Computed values

Formula  Symmetry  Theory  Result
In2ZnMgCa4  R-3m  DFT-r2SCAN  electron occupation of the 3d subshell per zinc atom 10; zinc 3d band centre (filled states only, Fermi level at zero) -7.23 eV; electron occupation of the 5s subshell per indium atom 1.6; indium 5s band centre (filled states only, Fermi level at zero) -5.24 eV; electron occupation of the 5p subshell per indium atom 3.7; indium 5p band centre (filled states only, Fermi level at zero) -1.23 eV
La4PtBr5  P-1  r2SCAN+rVV10  average electron effective mass 1.00 mₑ